Simulation summary

* Cd₂SrRb₂Te₄ (space group C2/m): r2SCAN+rVV10 electron effective mass for density of states calculations 0.34 m_e, conduction band effective density of states N_c at 300 K 4.9e+18 cm⁻³, spacing of the two lowest CBs 0.14 eV, hole effective mass 0.85 m_e, valence band DOS mass 2.3 m_e, 300 K effective density of valence-band states N_V 8.5e+19 cm⁻³